First-principles data

| crystal | space group | functional | result |
|---|---|---|---|
| Rb2Mo2O7 | Ama2 | r²SCAN | m_e* along a 12 m_0; electron effective mass along b 27 m_0 |
| (ClO2)NbF6 | Pmmn | r2SCAN+rVV10 | m_e* along a 3.4 m_0; effective mass of electrons along the crystallographic c axis 42 m_0; electron effective mass along b 46 m_0 |
| PaAsS4 | C2 | r2SCAN+rVV10 | effective mass of electrons along the crystallographic c axis 2.1 m_0; electron effective mass along b 3.3 m_0 |
| CeCoPa2O8 | P2/m | r2SCAN+U | electron effective mass along b 4.0 m_0; m_e* along a 38 m_0 |